Calculated properties

According to r²SCAN on r²SCAN+rVV10 geometries, a surface Mo atom (bonded to O and 10 Mo, and to O of the adsorbate; 1.1 Å below the adsorbate-free surface's top heavy atom) beside intact adsorbed EtOH on Mo(110), with half a layer of O in threefold hollows (2×1) (coverage 0.89 per nm²) has an initial-state Bader charge of Mo (no core hole) of 0.51 e and a Bader charge on Mo in the core-hole state, including the charge of the hole of 0.08 e.
At the r2SCAN level, β-Ga₂O₃:Ce (C2/m) with [Ce] = 3.2×10²¹ cm⁻³ (8.33% of the Ga sites) (ordered array of neutral impurities, 6 nearest-neighbor O, pure host's r2SCAN lattice, spin-orbit coupling neglected) (remark: the same calculation in HSE06 missed its lab check; dopant states pin the Fermi level, so the carrier count is an estimate) shows an EF − E_VBM of 3.919 eV and a doping-induced increase in optical bandgap of 0.958 eV.
At the r²SCAN + harmonic transition-state theory level, O-vacancy defect near the interface of an amorphous Al₂O₃ film on amorphous InGaZnO₄ (0.6 Å into the amorphous Al2O3 from interface 1, total charge +1, reaction: H in the O vacancy → the vacancy + H on a nearby anion) (remark: one path at one site in one model; may include a change elsewhere in the stack; only H's modes are counted; no tunnelling; not checked against measurements) shows a forward H/D kinetic isotope effect at 125 °C of 2.0 and a forward H/D kinetic isotope effect at 400 °C of 1.6.
At the PBE0-D3(BJ)//ωB97X-D3(BJ) level, the gas-phase dissociative ionization e⁻ + LaI2(OH) → LaI(OH)⁺ + I + 2 e⁻ (remark: not checked against measurements) shows a thermodynamic threshold energy at 0 K of 9.37 eV.